r2SCAN run on Mo3Y2Ge4 (011) [P2_1/c, No. 14] finished: surface energy per unit area = 1.63 J m-2
r2SCAN run on PdSe (palladium(II) selenide) [P4_2/m, No. 84], (100) slab finished: surface energy per unit area = 0.80 J m-2
r2SCAN+rVV10 run on MgHo2 (041) [Cmcm, No. 63] finished: surface energy per unit area = 1.19 J m-2
r2SCAN run on Cr3Si-type V3As (110) finished: surface energy per unit area = 2.34 J m-2
r2SCAN run on K2Ta3Cl9 [C2/m], (110) surface finished: surface energy per unit area = 0.18 J m-2
r2SCAN run on InNi2Y2 (041) [Cmmm, No. 65], spin polarisation off finished: surface energy per unit area = 1.25 J m-2
r2SCAN+rVV10 run on Sr6Nb2O11 [P1], (11-1) surface (remark: may be polar) finished: surface energy per unit area = 1.24 J m-2
r2SCAN run on SrGa2B2O7 [Cmcm], (111) surface finished: surface energy per unit area = 1.09 J m-2
r2SCAN+rVV10 run on BiSc2Se (20-21) [P-6m2, No. 187] finished: surface energy per unit area = 1.01 J m-2
r2SCAN run on tetragonal strontium molybdate (114) finished: surface energy per unit area = 0.63 J m-2
r2SCAN run on Al6Sr5 (60-1) [C2/m, No. 12] finished: surface energy per unit area = 0.51 J m-2
r2SCAN run on SnHgMgSiP4 (100) [I-4, No. 82] finished: surface energy per unit area = 0.89 J m-2
r2SCAN run on Mn3TeO6 (manganese orthotellurate) [R-3, No. 148], (10-11) slab finished: surface energy per unit area = 0.69 J m-2
r2SCAN run on Ti8ON7 (100) [Fm-3m, No. 225] finished: surface energy per unit area = 1.53 J m-2
r2SCAN run on CuK2Br3 (001) [Pnma, No. 62] finished: surface energy per unit area = 0.21 J m-2
r2SCAN+rVV10 run on AlZnSbSe (01-18) [R3m, No. 160] finished: surface energy per unit area = 0.62 J m-2
r2SCAN run on CoSrBaN2 (20-1) [C2/m, No. 12] finished: surface energy per unit area = 0.54 J m-2
r2SCAN run on GeSe2 (germanium diselenide) [Fdd2, No. 43], (001) slab finished: surface energy per unit area = 0.21 J m-2
r2SCAN run on PaBa2O4 (111) [Pbam, No. 55] finished: surface energy per unit area = 0.62 J m-2
r2SCAN run on Al3Ru2 (11-20) [P-3m1, No. 164] finished: surface energy per unit area = 1.84 J m-2
r2SCAN run on Nb4N5 (001) [I4/m, No. 87] finished: surface energy per unit area = 1.34 J m-2
r2SCAN+rVV10 run on YKTe2 (10-11) [R-3m, No. 166] finished: surface energy per unit area = 0.55 J m-2
r2SCAN run on Dy2O2(SO4) (dysprosium oxysulfate) [C2/c, No. 15], (110) slab finished: surface energy per unit area = 0.95 J m-2
r2SCAN run on ThCo2B2 [I4/mmm], (103) surface, no spin finished: surface energy per unit area = 2.18 J m-2
r2SCAN run on Ti3CrTe6 (2-1-13) [R-3, No. 148] finished: surface energy per unit area = 0.39 J m-2
r2SCAN run on AlIn2N3 (010) [Cmc2_1, No. 36] finished: surface energy per unit area = 1.72 J m-2
r2SCAN run on Pt2UCaGe2 (010) [Pmn2_1, No. 31] finished: surface energy per unit area = 1.31 J m-2
r2SCAN run on HgZnTeS [R3m], (01-15) surface finished: surface energy per unit area = 0.35 J m-2
r2SCAN run on InPdMg2 (100) [F-43m, No. 216], another termination finished: surface energy per unit area = 0.98 J m-2
r2SCAN run on Co8Mn3Si5 (211) [Pm-3m, No. 221] finished: surface energy per unit area = 2.55 J m-2
r2SCAN run on La4Te3 (100) [I-43d, No. 220] finished: surface energy per unit area = 0.75 J m-2
r2SCAN run on Y2Pb2O7 (331) [Fd-3m, No. 227] (remark: may be polar) finished: surface energy per unit area = 1.14 J m-2